Relaxed structures from a DFT study of interstitial O near the interface of amorphous Al2O3 on amorphous In3GaZn2O8

They can include metastable forms and reference structures, such as a clean host or a free molecule. Learned potentials proposed many of the starting structures, and made any amorphous part.

A periodic cell (Al52Ga10In30O159Zn20, charge -2), relaxed in r2SCAN:
271
Lattice="11 0 0 0 11 0 0 0 26.1985" pbc="T T T"
O 7.538 9.482 0.232
O 0.345 10.068 0.206
In 8.224 3.519 0.414
In 2.574 3.751 0.626
O 5.579 7.22 0.691
Zn 6.911 0.225 0.785
Zn 3.581 0.33 0.767
Ga 5.752 5.321 1.038
O 5.973 3.155 1.117
O 9.258 5.148 1.067
In 3.475 7.465 1.097
In 9.392 9.107 1.058
O 1.308 7.733 1.154
O 3.877 5.228 1.415
In 0.099 6.03 1.392
Zn 0.053 2.437 1.598
O 9.186 2.234 1.716
O 3.271 9.673 1.747
O 3.303 2.03 1.919
Zn 1.332 9.703 1.948
O 1.061 3.983 2.256
O 5.86 0.099 2.44
O 9.445 7.504 2.416
O 0.868 0.807 2.559
O 8.867 10.501 2.585
Zn 8.475 5.73 2.741
In 5.351 2.117 2.781
O 6.536 5.616 2.771
O 3.93 7.265 3.166
Zn 4.147 5.179 3.417
Ga 10.343 0.098 3.494
Ga 2.348 1.542 3.476
Zn 8.881 2.717 3.541
O 0.576 6.512 3.614
O 0.265 9.447 3.644
In 4.289 9.449 3.575
O 7.17 1.961 3.947
O 9.454 4.489 4.036
Ga 10.202 7.739 4.123
O 4.728 3.511 4.198
O 6.156 8.918 4.233
In 7.278 10.694 4.159
O 3.534 0.353 4.288
In 0.663 4.437 4.303
Zn 2.316 7.117 4.295
O 10.042 1.483 4.619
In 6.436 6.878 4.586
O 2.678 5.28 4.82
O 1.775 2.578 4.893
O 8.554 7.123 5.021
O 2.949 8.706 5.237
Zn 1.191 9.497 5.393
In 6.31 2.865 5.638
O 8.831 10.154 5.611
O 6.869 4.982 5.691
O 10.855 8.097 5.902
O 6.344 0.492 5.994
Zn 4.312 0.489 6.054
In 8.979 4.958 6.084
In 3.131 3.902 6.226
O 0.144 4.851 6.298
O 5.155 6.899 6.265
In 9.178 1.034 6.501
Zn 1.174 1.607 6.543
O 4.499 2.369 6.616
O 8.123 2.935 6.764
In 8.889 8.395 6.878
O 1.156 10.669 6.881
Zn 0.398 6.569 7.071
In 3.899 8.23 7.135
Zn 5.881 5.467 7.331
O 10.604 2.065 7.501
O 4.313 10.269 7.594
O 9.374 6.396 7.662
O 2.118 2.848 7.766
O 1.798 7.748 7.877
O 7.169 8.713 8.013
In 6.444 10.741 8.009
O 4.176 4.711 8.073
Ga 0.938 9.463 8.231
O 8.374 0.544 8.408
In 3.995 2.517 8.715
O 10.182 9.107 8.761
O 5.959 1.711 8.927
In 7.789 2.771 8.881
O 6.835 4.808 8.922
In 0.375 3.026 9.144
O 4.393 7.998 9.241
Zn 8.643 5.588 9.275
O 9.442 3.848 9.754
Zn 2.254 7.488 9.841
O 3.265 1.004 9.932
O 1.806 9.611 9.859
In 3.96 10.06 9.867
In 6.567 8.163 9.975
In 4.794 5.2 10.056
In 9.265 0.103 10.217
O 6.084 10.216 10.171
O 10.901 1.304 10.336
Ga 10.151 8.055 10.344
O 1.803 3.789 10.437
O 8.502 7.197 10.406
O 0.502 6.888 10.637
Zn 1.544 0.436 10.68
O 4.585 3.236 10.717
Zn 5.934 1.592 10.933
O 7.954 1.684 10.903
O 3.18 6.3 11.062
O 6.016 6.447 11.161
O 9.885 9.54 11.493
Ga 2.977 2.855 11.637
In 1.378 5.337 11.933
In 9.189 2.957 11.97
O 3.728 9.502 11.989
Zn 7.894 6.385 12.164
O 2.12 1.355 12.312
In 4.488 7.424 12.323
O 10.852 3.937 12.536
O 6.247 8.555 12.605
O 5.301 1.198 12.69
O 8.014 4.569 12.685
Zn 5.49 10.318 12.814
O 2.886 4.154 12.923
O 10.038 1.377 13.29
Ga 9.937 9.01 13.289
O 8.719 7.634 13.403
Ga 0.862 1.479 13.623
In 2.446 9.442 13.622
O 0.611 8.373 13.728
O 5.619 3.876 13.948
O 0.81 5.694 14.033
O 3.365 7.513 13.989
Ga 5.861 2.049 14.213
Al 7.376 4.235 14.314
Al 10.957 4.206 14.279
O 7.689 2.431 14.407
Zn 3.835 4.33 14.526
In 7.131 8.46 14.544
O 1.292 10.932 14.514
O 6.315 10.408 14.647
O 1.001 2.883 14.795
O 9.356 9.928 14.793
Al 0.703 7.109 14.986
In 9.147 1.1 15.195
O 7.324 5.891 15.16
O 9.479 4.42 15.266
O 3.031 9.386 15.682
Al 3.608 7.638 15.85
O 4.028 5.785 15.912
O 10.146 7.266 15.854
O 5.564 7.716 15.863
O 5.284 1.575 15.955
Al 8.912 5.988 16.027
O 1.9 6.891 16.222
Al 1.763 10.499 16.228
Al 6.143 0.046 16.263
Al 5.799 5.899 16.273
Al 9.672 8.967 16.292
O 3.112 3.494 16.43
Al 1.24 2.639 16.6
O 6.021 4.17 16.556
O 8.004 8.436 16.61
O 7.859 0.334 16.718
O 10.373 2.075 16.677
Al 2.404 5.188 16.718
O 1.973 1.087 16.853
O 0.214 9.693 16.859
O 0.685 4.364 16.983
Al 4.674 2.834 17.191
Al 9.679 3.642 17.253
O 5.465 9.862 17.366
Al 6.434 8.272 17.474
O 8.77 5.208 17.597
O 8.057 2.858 17.721
O 3.816 7.809 17.836
O 6.438 6.432 17.923
Al 6.988 4.24 18.125
Al 7.989 1.216 18.237
O 2.469 10.182 18.183
Al 4.033 9.481 18.305
O 4.095 1.489 18.472
O 2.51 5.346 18.465
Al 0.733 9.596 18.593
Al 2.398 1.036 18.725
O 1.388 2.598 18.706
O 5.523 3.358 18.718
Al 2.655 7.019 18.913
Al 1.035 4.41 19.028
O 6.592 0.635 19.106
O 10.165 3.543 19.078
O 1.229 7.997 19.115
O 6.736 8.571 19.228
O 10.061 9.124 19.228
O 9.302 0.927 19.345
O 0.671 0.227 19.383
O 10.972 5.789 19.411
Al 10.816 1.913 19.467
Al 7.131 6.803 19.625
Al 5.383 1.867 19.728
O 7.447 4.808 19.838
Al 9.332 5.082 19.818
Al 10.577 7.465 19.88
O 8.845 6.869 19.979
O 4.445 9.454 20.095
Al 6.318 10.089 20.224
Al 9.451 10.409 20.246
O 3.368 6.836 20.512
O 2.733 0.895 20.654
O 1.787 4.312 20.853
O 5.885 6.451 20.882
O 7.923 10.289 21.044
O 6.026 2.888 21.126
Al 1.075 0.22 21.221
O 5.393 0.518 21.207
O 0.329 1.921 21.207
Al 6.14 4.685 21.288
Al 4.763 7.834 21.252
Al 3.707 10.608 21.402
O 9.738 4.68 21.549
O 2.029 9.715 21.533
Al 2.896 5.509 21.578
O 0.072 7.439 21.594
O 10.474 10.464 21.651
O 6.081 8.888 21.93
Al 1.323 3.069 22.02
O 4.316 4.617 22.195
Al 6.459 1.661 22.34
Al 0.029 5.752 22.433
Al 1.648 8.124 22.356
O 3.59 8.161 22.608
Al 7.511 9.608 22.605
O 8.15 2.287 22.729
O 1.805 6.268 22.75
O 7.156 4.888 22.846
Al 8.781 4.093 22.921
O 2.697 2.47 23.052
O 0.525 4.009 23.259
O 3.92 10.916 23.251
O 8.966 8.977 23.414
Al 10.494 10.09 23.35
O 6.882 0.084 23.48
O 0.964 0.41 23.488
Al 4.109 3.44 23.505
O 5.533 2.393 23.723
O 9.792 5.917 23.739
Al 2.601 0.877 23.847
O 0.688 8.789 23.846
Al 4.088 7.836 24.221
Al 8.593 1.594 24.296
Al 6.553 5.778 24.252
O 4.96 6.366 24.253
Al 9.237 7.443 24.342
Al 5.324 10.75 24.309
O 9.796 0.339 24.58
O 9.304 3.391 24.618
O 7.529 7.181 24.788
O 5.307 9.064 24.819
Al 0.051 3.859 24.921
Al 0.515 0.61 25.346
O 3.999 3.404 25.312
O 2.763 8.021 25.357
O 2.345 0.649 25.551
O 7.434 1.77 25.647
Al 5.63 2.51 25.584
Al 0.969 8.406 25.599
O 6.659 4.701 25.654
O 5.157 0.705 25.821
O 0.429 2.341 25.848
O 10.213 7.768 25.791
Al 6.509 8.221 25.81
O 1.008 4.951 25.938

A periodic cell (Al52Ga10In30O159Zn20, charge -2), relaxed in r2SCAN:
271
Lattice="11 0 0 0 11 0 0 0 26.1985" pbc="T T T"
O 7.532 9.467 0.24
O 0.325 10.055 0.207
In 8.231 3.511 0.398
In 2.558 3.758 0.626
O 5.579 7.192 0.68
Zn 6.899 0.215 0.785
Zn 3.566 0.341 0.769
O 9.233 5.158 1.05
Ga 5.745 5.292 1.036
O 5.962 3.169 1.133
In 3.48 7.462 1.097
In 9.392 9.104 1.055
O 1.315 7.728 1.156
O 3.866 5.227 1.415
In 0.082 6.036 1.376
Zn 0.05 2.437 1.596
O 9.183 2.239 1.718
O 3.268 9.677 1.745
O 3.296 2.041 1.919
Zn 1.33 9.697 1.945
O 1.046 3.994 2.252
O 5.857 0.104 2.444
O 9.441 7.503 2.415
O 0.866 0.808 2.554
O 8.864 10.503 2.582
Zn 8.466 5.731 2.733
In 5.34 2.12 2.792
O 6.527 5.615 2.771
O 3.942 7.272 3.165
Zn 4.151 5.189 3.413
Ga 10.339 0.104 3.49
Ga 2.341 1.548 3.473
Zn 8.879 2.732 3.539
O 0.576 6.524 3.615
O 0.26 9.451 3.638
In 4.296 9.463 3.567
O 7.168 1.974 3.944
O 9.451 4.504 4.032
Ga 10.2 7.746 4.123
O 4.724 3.523 4.208
O 6.161 8.929 4.228
In 7.283 10.704 4.157
O 3.544 0.373 4.279
In 0.662 4.452 4.303
Zn 2.319 7.13 4.286
O 10.044 1.494 4.612
In 6.434 6.889 4.578
O 2.677 5.295 4.815
O 1.774 2.59 4.886
O 8.551 7.137 5.025
O 2.959 8.719 5.228
Zn 1.195 9.499 5.383
In 6.325 2.875 5.643
O 8.837 10.166 5.608
O 6.869 4.994 5.689
O 10.854 8.112 5.904
Zn 4.317 0.505 6.047
O 6.351 0.503 5.989
In 8.979 4.988 6.08
In 3.154 3.91 6.204
O 0.137 4.864 6.298
O 5.175 6.929 6.272
In 9.188 1.048 6.494
Zn 1.191 1.617 6.541
O 4.513 2.378 6.615
O 8.149 2.954 6.759
In 8.885 8.415 6.881
O 1.185 10.678 6.864
Zn 0.403 6.585 7.069
In 3.91 8.256 7.132
Zn 5.894 5.49 7.332
O 10.629 2.015 7.538
O 4.316 10.296 7.592
O 2.129 2.874 7.746
O 9.381 6.426 7.663
O 1.804 7.775 7.868
O 7.184 8.745 8.046
In 6.446 10.766 8.009
O 4.194 4.729 8.066
Ga 0.945 9.488 8.221
O 8.378 0.562 8.397
In 4.006 2.547 8.71
O 10.19 9.155 8.777
O 5.979 1.741 8.908
In 7.816 2.793 8.881
O 6.856 4.831 8.919
In 0.397 3.044 9.14
O 4.402 8.043 9.242
Zn 8.661 5.614 9.279
O 9.471 3.874 9.733
Zn 2.283 7.524 9.826
O 3.257 1.046 9.933
O 1.805 9.653 9.851
In 3.953 10.099 9.86
In 6.579 8.209 10.014
In 4.825 5.211 10.052
In 9.293 0.104 10.184
O 6.074 10.267 10.182
O 10.887 1.355 10.396
O 1.851 3.79 10.412
O 8.523 7.223 10.415
Ga 10.173 8.081 10.352
O 0.531 6.918 10.616
Zn 1.536 0.465 10.692
O 4.628 3.248 10.706
Zn 5.976 1.611 10.917
O 7.989 1.695 10.899
O 3.212 6.329 11.033
O 6.036 6.459 11.17
O 9.887 9.556 11.51
Ga 3.017 2.845 11.624
In 1.434 5.357 11.889
In 9.26 2.93 11.975
O 3.725 9.514 11.98
Zn 7.922 6.404 12.159
O 2.138 1.363 12.318
In 4.505 7.44 12.32
O 10.9 3.976 12.499
O 8.024 4.566 12.63
O 6.274 8.592 12.558
O 5.292 1.229 12.662
Zn 5.479 10.343 12.745
O 2.968 4.189 12.868
Ga 9.938 9.033 13.312
O 10.084 1.466 13.4
O 8.712 7.639 13.44
In 2.464 9.454 13.639
Ga 0.911 1.494 13.663
O 0.617 8.406 13.75
O 0.892 5.737 13.981
O 3.382 7.533 13.979
O 5.609 3.835 14.094
Ga 5.88 1.989 14.219
Al 0.091 4.221 14.232
Al 7.355 4.202 14.211
O 7.702 2.428 14.353
Zn 3.791 4.29 14.543
In 7.135 8.536 14.531
O 1.359 10.96 14.55
O 6.268 10.45 14.605
O 1.195 2.946 14.755
O 9.377 9.977 14.801
Al 0.729 7.115 14.985
O 7.341 5.701 15.245
In 9.156 1.198 15.326
O 9.677 4.441 15.275
O 3.051 9.368 15.706
Al 3.636 7.629 15.84
O 5.607 7.702 15.818
O 4.053 5.788 15.89
O 10.161 7.272 15.852
O 5.271 1.55 15.956
Al 8.966 5.944 16.012
O 1.921 6.874 16.225
Al 6.119 0.011 16.252
Al 5.81 5.896 16.339
Al 9.711 8.991 16.282
Al 1.824 10.516 16.255
O 3.185 3.49 16.454
O 10.635 2.037 16.62
Al 1.415 2.627 16.572
O 8.028 8.512 16.578
O 7.788 0.359 16.73
Al 2.471 5.192 16.74
O 2.176 1.086 16.875
O 0.269 9.704 16.862
O 5.837 4.234 16.955
O 0.773 4.349 16.995
Al 9.933 3.662 17.132
Al 4.774 2.774 17.221
O 8.362 2.816 17.293
O 5.431 9.816 17.333
Al 6.498 8.302 17.472
O 8.861 5.187 17.599
O 3.816 7.761 17.847
O 6.523 6.527 17.869
Al 7.28 4.057 18.031
Al 7.784 1.342 18.235
Al 4.059 9.409 18.349
O 2.532 10.204 18.266
O 6.383 2.564 18.52
O 2.563 5.319 18.49
O 4.109 1.788 18.629
Al 0.747 9.599 18.603
O 1.416 2.582 18.723
Al 2.454 1.074 18.772
Al 2.65 6.997 18.935
O 10.201 3.542 19.038
Al 1.082 4.383 19.053
O 1.238 7.998 19.12
O 6.585 0.299 19.154
O 10.06 9.129 19.223
O 9.204 0.992 19.312
O 6.756 8.516 19.25
O 0.63 0.225 19.365
Al 10.788 1.897 19.417
O 0.025 5.782 19.423
Al 7.143 6.747 19.57
O 7.442 4.743 19.75
Al 5.513 1.65 19.771
Al 9.374 5.064 19.771
Al 10.575 7.463 19.876
O 8.857 6.823 19.95
O 4.459 9.386 20.146
Al 9.418 10.451 20.206
Al 6.365 9.94 20.297
O 3.364 6.809 20.536
O 2.738 0.84 20.654
O 5.892 6.397 20.841
O 1.799 4.288 20.867
O 5.965 2.872 21.081
O 7.955 10.235 21.108
Al 1.056 0.202 21.194
O 0.324 1.906 21.177
O 5.401 0.477 21.274
Al 6.147 4.658 21.285
Al 4.774 7.782 21.267
Al 3.692 10.546 21.431
O 9.731 4.659 21.522
O 2.004 9.693 21.54
Al 2.89 5.489 21.603
O 0.06 7.426 21.595
O 10.458 10.464 21.63
Al 1.309 3.04 22.015
O 6.115 8.819 21.963
O 4.313 4.606 22.216
Al 6.43 1.661 22.346
Al 0.018 5.734 22.415
Al 1.634 8.105 22.361
O 3.591 8.161 22.608
O 8.119 2.278 22.714
Al 7.527 9.581 22.658
O 7.157 4.87 22.826
O 1.792 6.254 22.759
Al 8.786 4.077 22.907
O 2.683 2.444 23.052
O 0.509 3.987 23.247
Al 10.493 10.081 23.331
O 3.905 10.886 23.277
O 6.894 0.073 23.521
O 0.945 0.396 23.493
Al 4.087 3.421 23.509
O 8.982 8.953 23.454
O 5.518 2.386 23.726
O 9.782 5.887 23.726
O 0.685 8.776 23.849
Al 2.582 0.854 23.854
Al 6.551 5.759 24.239
O 4.973 6.379 24.228
Al 4.093 7.843 24.222
Al 8.55 1.558 24.28
Al 5.32 10.752 24.332
Al 9.248 7.411 24.356
O 9.777 0.327 24.572
O 9.289 3.369 24.602
O 7.537 7.149 24.801
O 5.314 9.062 24.832
Al 0.036 3.842 24.91
Al 0.489 0.6 25.343
O 3.983 3.403 25.314
O 2.767 8.016 25.358
O 2.321 0.636 25.558
Al 5.628 2.532 25.591
O 6.628 4.654 25.623
Al 0.971 8.396 25.598
O 7.42 1.767 25.654
O 5.146 0.717 25.833
O 0.41 2.332 25.845
O 10.225 7.73 25.805
Al 6.514 8.199 25.811
O 0.988 4.941 25.927

A periodic cell (Al52Ga10In30O159Zn20), relaxed in r2SCAN:
271
Lattice="11 0 0 0 11 0 0 0 26.1985" pbc="T T T"
O 0.381 10.072 0.23
O 7.562 9.499 0.252
In 8.22 3.554 0.494
In 2.603 3.747 0.661
O 5.567 7.201 0.671
Zn 3.627 0.332 0.793
Zn 6.983 0.254 0.839
O 9.273 5.193 1.061
Ga 5.755 5.312 1.074
In 3.482 7.463 1.117
In 9.413 9.116 1.093
O 5.997 3.17 1.155
O 1.331 7.737 1.177
O 3.886 5.229 1.431
In 0.133 6.027 1.457
Zn 0.075 2.446 1.642
O 9.211 2.249 1.737
O 3.293 9.671 1.752
O 3.312 2.034 1.916
Zn 1.36 9.71 1.982
O 1.074 3.995 2.287
O 5.869 0.11 2.439
O 9.462 7.518 2.434
O 0.881 0.804 2.564
O 8.868 10.537 2.571
In 5.351 2.116 2.807
O 6.56 5.63 2.773
Zn 8.493 5.758 2.757
O 3.944 7.261 3.183
Zn 4.135 5.191 3.438
Ga 10.345 0.107 3.503
Ga 2.356 1.55 3.479
Zn 8.89 2.731 3.567
O 0.581 6.521 3.641
O 0.26 9.455 3.646
In 4.299 9.454 3.588
O 7.18 1.97 3.951
O 9.462 4.507 4.04
Ga 10.205 7.751 4.145
O 4.728 3.527 4.2
O 6.171 8.917 4.213
In 7.277 10.699 4.159
O 3.558 0.373 4.275
In 0.663 4.441 4.337
Zn 2.325 7.128 4.315
O 10.066 1.499 4.621
In 6.431 6.886 4.593
O 2.67 5.294 4.838
O 1.783 2.586 4.889
O 8.555 7.126 5.026
O 2.959 8.727 5.234
Zn 1.194 9.502 5.388
In 6.317 2.881 5.636
O 8.844 10.155 5.583
O 6.861 4.998 5.696
O 10.857 8.11 5.919
O 6.335 0.487 5.978
Zn 4.304 0.51 6.052
In 8.972 4.986 6.086
In 3.141 3.908 6.222
O 0.13 4.846 6.33
O 5.157 6.931 6.279
In 9.171 1.035 6.481
Zn 1.179 1.596 6.516
O 4.512 2.385 6.609
O 8.139 2.946 6.743
In 8.881 8.41 6.871
O 1.187 10.668 6.872
Zn 0.396 6.574 7.082
In 3.894 8.26 7.14
Zn 5.866 5.483 7.329
O 10.617 1.997 7.51
O 4.29 10.306 7.611
O 2.123 2.835 7.736
O 9.371 6.426 7.668
O 1.796 7.764 7.871
O 7.159 8.731 8.007
In 6.427 10.751 7.991
O 4.17 4.723 8.078
Ga 0.933 9.471 8.216
O 8.358 0.537 8.374
In 3.992 2.542 8.702
In 7.778 2.765 8.845
O 10.176 9.147 8.781
O 5.944 1.709 8.887
O 6.83 4.811 8.915
In 0.378 3.023 9.099
Zn 8.633 5.593 9.261
O 4.367 8.045 9.257
O 9.439 3.844 9.694
Zn 2.288 7.497 9.816
O 1.801 9.65 9.844
In 3.938 10.116 9.867
O 3.24 1.081 10.002
In 6.561 8.187 9.954
In 4.832 5.185 10.058
In 9.264 0.064 10.166
O 6.061 10.239 10.184
Ga 10.161 8.042 10.331
O 10.843 1.343 10.372
O 1.839 3.731 10.38
O 8.503 7.201 10.405
O 0.533 6.895 10.603
Zn 1.477 0.431 10.664
O 4.632 3.233 10.711
Zn 5.954 1.584 10.89
O 7.946 1.652 10.853
O 3.204 6.293 11.048
O 6.014 6.486 11.149
O 9.849 9.508 11.504
Ga 2.999 2.73 11.556
In 9.216 2.939 11.836
In 1.426 5.296 11.833
O 3.711 9.527 11.995
Zn 7.872 6.366 12.124
O 2.081 1.285 12.317
In 4.477 7.471 12.282
O 10.822 4.01 12.393
O 7.915 4.509 12.545
O 5.272 1.229 12.65
O 6.238 8.582 12.618
O 2.879 4.06 12.837
Zn 5.486 10.348 12.782
O 9.974 1.383 13.264
Ga 9.889 8.959 13.284
O 8.672 7.557 13.473
Ga 0.793 1.428 13.578
In 2.416 9.448 13.611
O 0.587 8.355 13.705
O 0.899 5.646 14.013
O 3.376 7.514 13.98
Ga 5.853 2.077 14.146
Al 10.916 4.224 14.121
O 5.647 3.918 14.194
Al 7.5 4.223 14.24
Zn 3.812 4.51 14.346
O 7.664 2.418 14.423
In 7.088 8.482 14.549
O 1.248 10.919 14.532
O 6.316 10.429 14.641
O 0.861 2.869 14.715
O 9.365 9.917 14.797
O 9.383 4.519 14.948
Al 0.708 7.077 14.933
In 9.094 1.078 15.18
O 7.226 5.717 15.309
O 3.01 9.38 15.684
O 5.205 1.571 15.849
O 10.159 7.24 15.833
Al 3.598 7.634 15.829
O 4 5.762 15.888
Al 8.917 5.959 15.916
O 5.568 7.678 15.909
Al 6.098 0.065 16.246
O 1.879 6.893 16.208
Al 1.742 10.501 16.225
O 2.941 3.515 16.261
Al 9.709 8.943 16.279
Al 5.725 5.845 16.367
Al 1.143 2.653 16.476
O 8.026 8.459 16.599
O 10.298 2.092 16.672
Al 2.324 5.191 16.674
O 7.777 0.415 16.76
O 1.901 1.119 16.846
Al 4.482 2.847 16.893
O 0.223 9.694 16.919
O 0.59 4.33 17.029
O 5.681 4.165 17.185
Al 9.7 3.584 17.426
O 5.443 9.851 17.352
O 8.81 5.154 17.488
Al 6.478 8.28 17.464
O 3.821 7.764 17.848
O 7.974 2.891 17.883
O 6.549 6.422 17.95
Al 7.178 4.455 18.141
O 2.525 10.246 18.173
Al 7.872 1.22 18.331
O 4.097 1.866 18.286
Al 4.038 9.425 18.313
O 2.51 5.313 18.43
Al 2.43 1.106 18.65
Al 0.788 9.623 18.652
O 1.376 2.592 18.792
Al 2.683 6.97 18.937
O 6.423 0.572 19.125
Al 1.071 4.39 19.07
O 10.15 3.525 19.203
O 1.305 8.016 19.165
O 6.797 8.583 19.22
O 10.129 9.122 19.296
O 9.291 0.905 19.359
O 0.747 0.225 19.54
Al 10.842 1.884 19.548
O 0.013 5.779 19.457
Al 7.207 6.854 19.667
Al 4.954 1.478 19.808
O 7.507 4.882 19.855
Al 10.651 7.472 19.926
Al 9.404 5.092 19.98
O 8.917 6.882 20.054
O 4.493 9.425 20.117
O 5.484 3.155 20.172
O 3.259 0.889 20.35
Al 6.352 10.033 20.272
Al 9.454 10.389 20.274
O 3.426 6.8 20.53
O 1.837 4.331 20.901
O 5.94 6.495 20.898
O 7.935 10.28 21.077
O 6.526 2.976 21.221
O 5.506 0.531 21.343
O 0.43 1.928 21.276
Al 4.788 7.831 21.273
Al 0.945 0.212 21.442
Al 6.178 4.773 21.361
Al 3.765 10.551 21.463
Al 2.962 5.505 21.633
O 0.147 7.455 21.64
O 2.065 9.842 21.555
O 9.825 4.676 21.654
O 10.393 10.448 21.748
O 6.107 8.887 21.936
Al 1.368 3.119 22.092
O 4.406 4.594 22.215
Al 6.588 1.583 22.437
Al 1.69 8.173 22.403
Al 0.112 5.781 22.531
O 3.604 8.256 22.597
Al 7.526 9.593 22.652
O 8.23 2.303 22.828
O 1.891 6.304 22.8
O 7.22 4.964 22.891
O 2.773 2.446 23.008
Al 8.833 4.161 23.035
O 0.621 4.052 23.349
O 3.957 10.921 23.281
O 1.008 0.446 23.441
Al 10.444 10.045 23.447
O 6.927 0.054 23.538
Al 4.166 3.422 23.529
O 8.96 8.942 23.474
O 5.593 2.389 23.72
O 9.823 5.92 23.791
Al 2.644 0.886 23.873
O 0.726 8.829 23.873
O 4.966 6.405 24.158
Al 4.102 7.874 24.227
Al 6.544 5.8 24.297
Al 8.7 1.659 24.401
Al 9.229 7.418 24.424
Al 5.358 10.767 24.364
O 9.858 0.348 24.634
O 9.37 3.425 24.698
O 5.333 9.075 24.837
O 7.533 7.17 24.864
Al 0.111 3.877 25.004
O 4.02 3.388 25.315
Al 0.567 0.608 25.4
O 2.78 8.033 25.361
O 2.379 0.618 25.555
Al 5.678 2.541 25.61
O 6.624 4.669 25.649
Al 0.998 8.415 25.639
O 7.481 1.794 25.689
O 5.191 0.739 25.844
O 10.241 7.796 25.811
O 0.497 2.344 25.883
Al 6.521 8.243 25.86
O 1.058 4.98 25.992
